Simulation summary

With r2SCAN+rVV10, we obtain for RbNa3O2 (R-3m, no. 166) a G of 16 GPa and a modulus of elasticity of 39 GPa. With DFT-r2SCAN, we obtain for Ba6Zn2MnHfMo2O18 (Immm) a G of 68 GPa and a modulus of elasticity of 177 GPa. Calculations on Ba4Zn2O (P4/mmm, no. 123) with DFT-r2SCAN yield a G of 18 GPa and a modulus of elasticity of 43 GPa. Calculations on ZnPtTe4 (P2/m, no. 10) with r2SCAN+D4 yield a G of 29 GPa and a modulus of elasticity of 75 GPa. Calculations on TaNBrCl (C2/m) with r2SCAN+rVV10 yield a G of 19 GPa and a modulus of elasticity of 46 GPa. Calculations on WNi5Cu3 (Pmm2, no. 25) with DFT-r2SCAN yield a G of 87 GPa and a modulus of elasticity of 230 GPa. With r2SCAN+rVV10, we obtain for RbGa3 (I-4m2, no. 119) a G of 30 GPa and a modulus of elasticity of 72 GPa. With DFT-r2SCAN, we obtain for Cr5Si3 (I4/mcm, no. 140) (without spin polarization) a G of 147 GPa and a modulus of elasticity of 369 GPa.